{"formula": "Li2MnCoAs2", "sg": "P-4m2, #115", "xc": "DFT-LDA", "remark": "doubtful", "net moment [μB/atom]": 0.2}
{"formula": "MnAu2Al(110) surface", "sg": "Fm-3m, #225", "case": "t_film = 9.0 Å", "xc": "PW91", "net moment [μB/atom]": 1.1}
{"formula": "Mn2NiZn(110) surface", "sg": "P4/mmm, #123", "case": "t_film = 6.1 Å", "xc": "DFT (PBEsol)", "net moment [μB/atom]": 2.0}
{"formula": "FePtNi2", "sg": "Pmmm, #47", "xc": "vdW-DF-cx", "net moment [μB/atom]": 1.1}
{"formula": "TiVO4(100) surface", "sg": "I-4m2, #119", "case": "t_film = 7.5 Å", "xc": "DFT (PBE)", "net moment [μB/atom]": 0.1}
{"formula": "Fe3Pt3SbAs2", "sg": "P-62m, #189", "xc": "DFT (r2SCAN)", "net moment [μB/atom]": 1.0}
{"formula": "Fe2Ni", "sg": "I4/mmm", "case": "(110) surface, 5.2 Å film", "xc": "DFT (PBEsol)", "net moment [μB/atom]": 2.1}
{"formula": "orthorhombic chromium monoboride(001) surface", "case": "t_film = 4.3 Å", "xc": "DFT (PBEsol)", "net moment [μB/atom]": 0.3}
{"formula": "Sr2LaRuO6", "sg": "R-3", "xc": "DFT (PBEsol)", "net moment [μB/atom]": 0.3}
{"formula": "NaMnF4", "sg": "P21/c, #14", "xc": "PBEsol+U", "net moment [μB/atom]": 0.7}
{"formula": "B20 manganese monosilicide", "sg": "P213, #198", "xc": "PW91", "net moment [μB/atom]": 0.5, "observed": "saturation moment per atom 0.2 μB (B20, spontaneous moment per Mn; helimagnetic in zero field)"}
{"formula": "GdGa3O6", "sg": "R3, #146", "xc": "DFT-LDA", "net moment [μB/atom]": 0.7}
{"formula": "CoPd5I2", "sg": "I4/mmm, #139", "xc": "rVV10", "net moment [μB/atom]": 0.5}
{"formula": "WMn2B4", "sg": "Immm, #71", "xc": "DFT (r2SCAN)", "net moment [μB/atom]": 0.6}
{"formula": "MnZnTe2(11-20) surface", "sg": "R3m, #160", "case": "t_film = 8.7 Å", "xc": "DFT (PBEsol)", "remark": "not the ground state", "net moment [μB/atom]": 1.2}
{"formula": "VNbO4(100) surface", "sg": "I-4m2, #119", "case": "t_film = 5.8 Å", "xc": "RPBE", "net moment [μB/atom]": 0.2}